With PBEsol, we obtain for Sc2TaNbRu4 [P4/mmm] ((1+1) SL) a θD from the mean sound velocity of 424.3 K.
With PBE, we obtain for Ga2SbAs [P-4m2] ((2+2) SL) (remark: doubtful: the k-mesh, or the interpolation on it, may be too coarse) a θD from the mean sound velocity of 263.5 K.